Computed values

Y<sub>3</sub>Ag<sub>3</sub>TiSe<sub>8</sub> (No. 166) was studied in r²SCAN+rVV10, where its DOS effective mass m<sub>d</sub>* of the conduction band equals 4.3 m0, its electron effective density of states (Nc) at room temperature equals 2.3e+20 per cm³, its ΔE to next CB equals 0.00 eV, its hole effective mass equals 0.57 m0, its valence-band density-of-states effective mass equals 2.7 m0 and its effective density of states in the valence band at room temperature equals 1.1e+20 per cm³.
Within r²SCAN+rVV10, Cs2NaEuBr6 (Fm-3m) is found to have a DOS effective mass m<sub>d</sub>* of the conduction band of 6.7 m0, an electron effective density of states (Nc) at room temperature of 4.4e+20 per cm³, a separation between the lowest conduction band and the next one of the same spin of 4.15 eV, a hole effective mass of 2.8 m0, a valence-band density-of-states effective mass of 7.6 m0 and an effective density of states in the valence band at room temperature of 5.3e+20 per cm³.
Within DFT-r2SCAN, CuPtF<sub>6</sub> (No. 2) is found to have a DOS effective mass m<sub>d</sub>* of the conduction band of 13 m0, an electron effective density of states (Nc) at room temperature of 1.2e+21 per cm³, a separation between the lowest conduction band and the next one of the same spin of 0.00 eV, an energy of the opposite-spin conduction band minimum above the CBM of 1.29 eV, a hole effective mass of 35 m0 and a valence-band density-of-states effective mass of 13 m0.
LiCe2CuO2Se2 (P-4m2) was studied in DFT-r2SCAN, where its DOS effective mass m<sub>d</sub>* of the conduction band equals 2.4 m0, its electron effective density of states (Nc) at room temperature equals 9.4e+19 per cm³, its separation between the lowest conduction band and the next one of the same spin equals 0.10 eV, its valence-band density-of-states effective mass equals 32 m0, its effective density of states in the valence band at room temperature equals 4.6e+21 per cm³ and its VB1–VB2 splitting in the spin channel of the VBM equals 0.00 eV.
Within r²SCAN+rVV10, TlTbTe<sub>2</sub> (No. 166) is found to have a DOS effective mass m<sub>d</sub>* of the conduction band of 2.8 m0, an electron effective density of states (Nc) at room temperature of 1.2e+20 per cm³, a ΔE to next CB of 0.59 eV, a hole effective mass of 0.22 m0, a valence-band density-of-states effective mass of 0.21 m0 and an effective density of states in the valence band at room temperature of 2.5e+18 per cm³.
KNiBr3 (P63/mmc) was studied in r²SCAN+U+rVV10, where its DOS effective mass m<sub>d</sub>* of the conduction band equals 9.4 m0, its electron effective density of states (Nc) at room temperature equals 7.2e+20 per cm³, its separation between the lowest conduction band and the next one of the same spin equals 0.00 eV, its hole effective mass equals 2.1 m0, its valence-band density-of-states effective mass equals 6.4 m0 and its effective density of states in the valence band at room temperature equals 4.1e+20 per cm³.
K<sub>2</sub>GeO<sub>2</sub> (No. 2) was studied in DFT-r2SCAN, where its DOS effective mass m<sub>d</sub>* of the conduction band equals 1.2 m0, its electron effective density of states (Nc) at room temperature equals 3.1e+19 per cm³, its ΔE to next CB equals 0.67 eV, its hole effective mass equals 2.2 m0, its valence-band density-of-states effective mass equals 2.9 m0 and its effective density of states in the valence band at room temperature equals 1.2e+20 per cm³.
Na<sub>2</sub>ZnRhF<sub>7</sub> (No. 74) was studied in DFT-r2SCAN, where its DOS effective mass m<sub>d</sub>* of the conduction band equals 4.8 m0, its electron effective density of states (Nc) at room temperature equals 2.6e+20 per cm³, its ΔE to next CB equals 0.11 eV, its hole effective mass equals 13 m0, its valence-band density-of-states effective mass equals 9.9 m0 and its effective density of states in the valence band at room temperature equals 7.8e+20 per cm³.
Within DFT-r2SCAN, Ag<sub>2</sub>P<sub>2</sub>O<sub>7</sub> (No. 15) is found to have a DOS effective mass m<sub>d</sub>* of the conduction band of 3.8 m0, an electron effective density of states (Nc) at room temperature of 1.9e+20 per cm³, a separation between the lowest conduction band and the next one of the same spin of 0.12 eV, an energy of the opposite-spin conduction band minimum above the CBM of 0.04 eV, a hole effective mass of 2.7 m0 and a valence-band density-of-states effective mass of 3.5 m0.
Nd6Si4S17 (P-1) was studied in DFT-r2SCAN, where its DOS effective mass m<sub>d</sub>* of the conduction band equals 5.4 m0, its electron effective density of states (Nc) at room temperature equals 3.1e+20 per cm³, its ΔE to next CB equals 0.00 eV, its hole effective mass equals 7.1 m0, its valence-band density-of-states effective mass equals 6.6 m0 and its effective density of states in the valence band at room temperature equals 4.3e+20 per cm³.
RbSrZnF<sub>6</sub> (No. 74) was studied in DFT-r2SCAN, where its DOS effective mass m<sub>d</sub>* of the conduction band equals 14 m0, its electron effective density of states (Nc) at room temperature equals 1.4e+21 per cm³, its hole effective mass equals 3.1 m0, its valence-band density-of-states effective mass equals 4.2 m0, its effective density of states in the valence band at room temperature equals 2.1e+20 per cm³ and its VB1–VB2 splitting in the spin channel of the VBM equals 0.12 eV.
Within r²SCAN+rVV10, Dy<sub>2</sub>CdTe<sub>4</sub> (No. 227) is found to have a DOS effective mass m<sub>d</sub>* of the conduction band of 0.15 m0, an electron effective density of states (Nc) at room temperature of 1.5e+18 per cm³, a ΔE to next CB of 1.20 eV, a hole effective mass of 0.58 m0, a valence-band density-of-states effective mass of 1.3 m0 and an effective density of states in the valence band at room temperature of 3.9e+19 per cm³.
Rb<sub>2</sub>PaUO<sub>6</sub> (No. 123) was studied in DFT-r2SCAN, where its DOS effective mass m<sub>d</sub>* of the conduction band equals 6.1 m0, its electron effective density of states (Nc) at room temperature equals 3.8e+20 per cm³, its separation between the lowest conduction band and the next one of the same spin equals 0.00 eV, its valence-band density-of-states effective mass equals 35 m0, its effective density of states in the valence band at room temperature equals 5.1e+21 per cm³ and its VB1–VB2 splitting in the spin channel of the VBM equals 1.57 eV.
C4H8Br4Si (P-421c) was studied in r²SCAN+rVV10, where its DOS effective mass m<sub>d</sub>* of the conduction band equals 2.4 m0, its electron effective density of states (Nc) at room temperature equals 9.1e+19 per cm³, its ΔE to next CB equals 0.00 eV, its hole effective mass equals 9.5 m0, its valence-band density-of-states effective mass equals 23 m0 and its effective density of states in the valence band at room temperature equals 2.7e+21 per cm³.
Within r²SCAN+rVV10, AgHg<sub>2</sub>InS<sub>4</sub> (No. 121) is found to have a DOS effective mass m<sub>d</sub>* of the conduction band of 0.054 m0, an electron effective density of states (Nc) at room temperature of 3.1e+17 per cm³, a ΔE to next CB of 3.03 eV, a hole effective mass of 0.67 m0, a valence-band density-of-states effective mass of 0.84 m0 and an effective density of states in the valence band at room temperature of 1.9e+19 per cm³.
Within DFT-r2SCAN, Y<sub>2</sub>Cr<sub>4</sub>Ga<sub>3</sub>N<sub>3</sub> (No. 15) is found to have a DOS effective mass m<sub>d</sub>* of the conduction band of 1.3 m0, an electron effective density of states (Nc) at room temperature of 3.7e+19 per cm³, a separation between the lowest conduction band and the next one of the same spin of 0.05 eV, a hole effective mass of 1.7 m0, a valence-band density-of-states effective mass of 3.4 m0 and an effective density of states in the valence band at room temperature of 1.6e+20 per cm³.
Within r²SCAN+rVV10, C17H26N2O9 (P1) is found to have a DOS effective mass m<sub>d</sub>* of the conduction band of 13 m0, an electron effective density of states (Nc) at room temperature of 1.2e+21 per cm³, a ΔE to next CB of 0.01 eV, a hole effective mass of 10 m0, a valence-band density-of-states effective mass of 11 m0 and an effective density of states in the valence band at room temperature of 8.8e+20 per cm³.
KYCl<sub>4</sub> (No. 13) was studied in r²SCAN+rVV10, where its DOS effective mass m<sub>d</sub>* of the conduction band equals 5.1 m0, its electron effective density of states (Nc) at room temperature equals 2.9e+20 per cm³, its ΔE to next CB equals 0.07 eV, its hole effective mass equals 3.5 m0, its valence-band density-of-states effective mass equals 3.2 m0 and its effective density of states in the valence band at room temperature equals 1.5e+20 per cm³.
RbPbRhF<sub>6</sub> (No. 74) was studied in DFT-r2SCAN, where its DOS effective mass m<sub>d</sub>* of the conduction band equals 8.6 m0, its electron effective density of states (Nc) at room temperature equals 6.4e+20 per cm³, its ΔE to next CB equals 1.07 eV, its hole effective mass equals 2.4 m0, its valence-band density-of-states effective mass equals 2.2 m0 and its effective density of states in the valence band at room temperature equals 8.3e+19 per cm³.
monoclinic KDyW<sub>2</sub>O<sub>8</sub> was studied in DFT-r2SCAN, where its DOS effective mass m<sub>d</sub>* of the conduction band equals 6.4 m0, its electron effective density of states (Nc) at room temperature equals 4e+20 per cm³, its ΔE to next CB equals 0.14 eV, its hole effective mass equals 5.5 m0, its valence-band density-of-states effective mass equals 10 m0 and its effective density of states in the valence band at room temperature equals 8.1e+20 per cm³.
Within r²SCAN+rVV10, disulfur dichloride (No. 43) is found to have a DOS effective mass m<sub>d</sub>* of the conduction band of 5.4 m0, an electron effective density of states (Nc) at room temperature of 3.2e+20 per cm³, a ΔE to next CB of 0.00 eV, a hole effective mass of 6.6 m0, a valence-band density-of-states effective mass of 7.3 m0 and an effective density of states in the valence band at room temperature of 5e+20 per cm³.
Cu<sub>2</sub>ZrSn<sub>2</sub>S<sub>5</sub> (No. 12) was studied in DFT-r2SCAN, where its DOS effective mass m<sub>d</sub>* of the conduction band equals 1.5 m0, its electron effective density of states (Nc) at room temperature equals 4.5e+19 per cm³, its ΔE to next CB equals 0.43 eV, its hole effective mass equals 0.26 m0, its valence-band density-of-states effective mass equals 0.30 m0 and its effective density of states in the valence band at room temperature equals 4e+18 per cm³.
Within r²SCAN+rVV10, Na<sub>2</sub>LiPSe<sub>4</sub> (No. 82) is found to have a DOS effective mass m<sub>d</sub>* of the conduction band of 0.72 m0, an electron effective density of states (Nc) at room temperature of 1.5e+19 per cm³, a ΔE to next CB of 2.02 eV, a hole effective mass of 1.1 m0, a valence-band density-of-states effective mass of 1.8 m0 and an effective density of states in the valence band at room temperature of 6.3e+19 per cm³.
V<sub>7</sub>(PO<sub>4</sub>)<sub>6</sub> (No. 2) was studied in r²SCAN+U, where its DOS effective mass m<sub>d</sub>* of the conduction band equals 12 m0, its electron effective density of states (Nc) at room temperature equals 1.1e+21 per cm³, its separation between the lowest conduction band and the next one of the same spin equals 0.01 eV, its valence-band density-of-states effective mass equals 14 m0, its effective density of states in the valence band at room temperature equals 1.3e+21 per cm³ and its VB1–VB2 splitting in the spin channel of the VBM equals 0.04 eV.